Computed values

Q: What does r2SCAN-D4//PBE0-D3(BJ) give for the gas-phase reaction S(OH)2 → S(OH) + OH (remark: not checked against measurements)?
A: The bond dissociation enthalpy at 298 K is 299.7 kJ/mol.

Q: What does DFT-r2SCAN give for an O atom (bonded to 2 In, 1 Ga and 1 Zn; 3.26 Å from the defect) at an O vacancy (charge 0; the missing O was bonded to 2 In and 1 Ga; nearest metals Ga at 1.5 Å, In at 1.8 Å, Zn at 3.2 Å, In at 3.3 Å and Zn at 3.4 Å) in amorphous oxide with a metal composition of In:Ga:Zn = 5:1:6 (remark: such values missed their lab check; a learned potential made the glass; includes a lasting rearrangement of the glass)?
A: The quadrupole coupling C_Q of ¹⁷O is 3.80 MHz and the field-gradient asymmetry η is 0.58.

Task: estimate the transition-state theory on ωB97M-V//r2SCAN+rVV10 result for the reaction O-H* + Ru(EtCp)(dmpd) → O-Ru(EtCp)* + Hdmpd (Ru(EtCp)(dmpd) = (2,4-dimethylpentadienyl)(ethylcyclopentadienyl)ruthenium) at a full inhibitor layer of (dimethylamino)trimethylsilane (bound by SiMe3(NMe2) + H* → SiC3H9* + C2H7N; 0.7 per nm²) on methylated a-SiO₂ (SiOCH model) with 2.8 Si-CH₃ and 1.4 OH per nm² (1.45 nm² cell, gas at 10 Pa) (remark: not checked against measurements; from a constrained structure, not a true saddle; one patch of a glass that a learned potential made; the slab may have a lower form; the top may be a constrained point on the way into the layer; with estimated vibrations).
Answer: Arrhenius activation energy of the reaction from the adsorbed state (250 °C) 1.78 eV, log10 of the rate constant of the reaction from the adsorbed state in s⁻¹ (250 °C) -3.5, log10 of the reverse rate constant in s⁻¹ (250 °C) 4.7 and log10 of the reaction probability per collision (250 °C) -15.8

Task: estimate the ωB97M-V//r2SCAN+rVV10 result for the reaction Hf(hfac)3* + F* → HfF(hfac)3(g) at the added Hf atom (originally bonded to 6 F) on HfF₄(100) with a single HfF₄ unit added (1.52 nm² cell) (remark: not checked against measurements; a state may be metastable; crowded by its periodic images).
Answer: desorption energy of the etch product 2.66 eV

Q: What does DFT-r2SCAN give for an O atom (bonded to 2 Ga and 2 Zn; to 2 Ga and 1 Zn without the defect; 3.72 Å from the defect) at interstitial H (charge +1; as a hydroxyl; nearest metals Zn at 2.3 Å, Ga at 2.4 Å, Zn at 2.6 Å, Zn at 2.8 Å and Ga at 3.1 Å) in amorphous Ga-Zn-O with Ga:Zn = 2:1 (remark: such values missed their lab check; a learned potential made the glass)?
A: The quadrupole coupling C_Q of ¹⁷O is -4.03 MHz and the field-gradient asymmetry η is 0.50.

Q: What does RPBE give for a 4-atom W cluster on bare CoSi₂(111), ending in a Si-Co-Si trilayer (unreacted with the surface) (remark: the same calculation in r2SCAN+rVV10 missed its lab check; rests on an intact structure that is metastable against reacting with the surface; the flat form isn't level)?
A: The energy of the heaped or upright form less the flat-lying form is -0.34 eV.

Task: estimate the r2SCAN+rVV10 result for Rh4 adsorbed on the fluorinated α-Al₂O₃(0001) surface with 15.3 bridging F atoms per nm² (lowest form found, unreacted with the surface) (remark: this method missed its lab check).
Answer: binding energy per atom against isolated adatoms (positive if bound) 2.29 eV, energy to detach one atom as an isolated adatom 3.60 eV, energy per atom relative to the bulk metal 3.31 eV, binding energy per atom against free atoms (positive if bound) 2.48 eV and energy to split into adsorbed clusters of 2 and 2 atoms 4.18 eV

Q: What does r2SCAN ΔSCF on r2SCAN+rVV10 geometries give for a C atom (bonded to 2 H, C and S) of intact adsorbed EtSH on adsorbate-free Rh(111) (coverage 1.01 per nm²) (remark: its lab check passed, but had no case like this; at best metastable, as a reacted form is lower)?
A: The core-level C 1s binding energy (from the Fermi level, calibrated to one measured line) is 285.04 eV.

Q: What does PBEsol ΔSCF on r2SCAN+rVV10 geometries give for a surface Cu atom (bonded to 9 Cu, and to 2 C of the adsorbate; 0.1 Å above the adsorbate-free surface's top heavy atom; one of 2 alike) beside intact adsorbed CpH on adsorbate-free Cu(111) (coverage 1.14 per nm²) (remark: its lab check passed, but had no case like this)?
A: The core-level Cu 2p3/2 binding energy (from the Fermi level, calibrated to one measured line) is 932.88 eV and the core-level Cu 2p3/2 binding-energy shift (relative to the substrate's own line) is 0.07 eV.

Task: estimate the DFT-r2SCAN result for hydrogen interstitial defect in amorphous In-Ga-Zn oxide of metal composition In:Ga:Zn = 1:4:1 (mean over O sites bonded to 2 In + 1 Ga) (remark: a learned potential made the glass; not checked against measurements).
Answer: energy relative to the average O site (charge +1) -0.16 eV

Task: estimate the DD-r2SCAN result for a C_O center in HZO [Pc] (an ordered alloy, in its lowest form at each charge) (remark: not checked against measurements).
Answer: relaxation volume (charge +2, Fermi level at the valence band top) 5.0 Å³, relaxation volume (charge +2, Fermi level at the conduction band bottom) 9.3 Å³, slope of the formation energy with tensile biaxial strain in the (001) plane (charge +2, Fermi level at the valence band top) -22 meV/% and slope of the formation energy with tensile strain under uniaxial stress along [100] (charge +2, Fermi level at the valence band top) 3 meV/%

Q: What does PBEsol + a Boltzmann size-effect model give for GaRhLi₂ [F4̄3m] (averaged over orientations, single crystal with fully diffuse surfaces) (remark: not checked against measurements; its bulk resistivity comes from a calculation that missed its lab check)?
A: The thin-film resistivity at 295 K (5 nm thick) is 16.4 μΩ cm, the thin-film resistivity at 295 K (10 nm thick) is 12.2 μΩ cm, the thin-film resistivity at 295 K (20 nm thick) is 9.90 μΩ cm and the thin-film resistivity at 295 K (50 nm thick) is 8.53 μΩ cm.